Simulation summary

Q: What does PET-OMat-S (machine-learned potential) give for trigonal Ba3La6Co2Cu in P-31m, no. 162 (remark: doubtful: the cell and its end members may not have kept one structure)?
A: The energy of mixing from BaLa2Co and BaLa2Cu in the P-3m1 structure is -22.06 meV/atom.

Task: estimate the PBEsol+DMFT result for a (100)-oriented surface of tetragonal FeRhCo2 in I-4m2, no. 119 (thickness t = 5.4 Å).
Answer: largest lasting moment of a d shell in the paramagnet 2.720 μB and largest instantaneous moment of a d shell 2.892 μB

Task: estimate the PBEsol+DMFT result for monoclinic Cu2CrGaO4 in C2/m, no. 12.
Answer: largest lasting moment of a d shell in the paramagnet 2.915 μB and largest instantaneous moment of a d shell 3.058 μB

Q: What does r²SCAN give for a (110)-oriented surface of tetragonal PdAuSn in I4mm, no. 107 (thickness t = 12.5 Å)?
A: The calculated band gap is 0.00 eV.